Computed values

Q: What does a mean-field microkinetic model on optB88-vdW//rev-vdW-DF2 (worse than guessing on published processes) give for thermal ALD of NiSi on Ni/Si-terminated NiSi(010) (axes b < a < c) from Ni(tmeda)Cl2, then Si3H8 (doses: 10 Pa for 2 s then 100 Pa for 10 s, with 5 s purges, tmeda: tetramethylethylenediamine) (remark: this model missed its lab check; growth from the precursor alone may be false; the model has no sink for the precursor's carbon, so any that stays limits growth; some by-products' volatility is assumed; saturation is unsure, as dense layers rebuild the surface; a dose's limit may be the assumed depth at some temperatures)?
A: The ALD window start temperature (temperature scan 50 to 400 °C) is 50 °C.

Q: What does a mean-field microkinetic model on rev-vdW-DF2 (worse than guessing on published processes) give for thermal atomic layer deposition of W on W(110) using WBr5, NH3 and H2, pulsed in that order (doses: 10 Pa for 2 s then 100 Pa for 10 s then 100 Pa for 10 s, with 5 s purges) (remark: this model missed its lab check; depends on steps whose barriers are unknown; saturation is unsure, as dense layers rebuild the surface; rests on which adsorbates are assumed to crowd each other; by-products leave only because the model's crowding weakens their binding)?
A: The ALD window start temperature (temperature scan 50 to 400 °C) is 400 °C and the upper bound of the ALD temperature window, 50–400 °C scan is 400 °C.

Q: What does a mean-field microkinetic model on rev-vdW-DF2 (worse than guessing on published processes) give for the Rh(EtCp)(chd)/O2 thermal ALD process for Rh on Rh(211) (doses: 10 Pa for 2 s then 100 Pa for 10 s, with 5 s purges, chd: 1,3-cyclohexadiene) (remark: this model missed its lab check; every site acts as a step edge in the model; the precursor already loosens a ligand as it lands; the model has no sink for the precursor's carbon, so any that stays limits growth; crowding rests on a rough rule; saturation is unsure, as dense layers rebuild the surface; the precursor may go on decomposing, so the real window may end far lower; the film may be impure; near this end, the cycles swing, perhaps falsely, and their mean is taken)?
A: The ALD window start temperature (temperature scan 50 to 400 °C) is 150 °C.

Q: What does a mean-field microkinetic model on RPBE//rev-vdW-DF2 (worse than guessing on published processes) give for two-step (AB) thermal ALD of Co on single-crystal Co(0001), A = Co(CH2CHCH2)(CO)3, B = O2 (doses: 10 Pa for 2 s then 100 Pa for 10 s, with 5 s purges) (remark: this model missed its lab check; the growth of metal is probably false, as such processes give oxides; the model has no sink for the precursor's carbon, so any that stays limits growth; saturation is unsure, as dense layers rebuild the surface)?
A: The ALD window start temperature (temperature scan 50 to 400 °C) is 175 °C.

Task: estimate the result of a mean-field microkinetic model on r2SCAN+rVV10//rev-vdW-DF2 (worse than guessing on published processes) for Ru(EtCp)2 + O2 thermal ALD of Ru on an Ru(10-11) substrate (doses: 10 Pa for 2 s then 100 Pa for 10 s, with 5 s purges) (remark: this model missed its lab check; the model has no sink for the precursor's carbon, so any that stays limits growth; saturation is unsure, as dense layers rebuild the surface).
Answer: ALD window start temperature (temperature scan 50 to 400 °C) 225 °C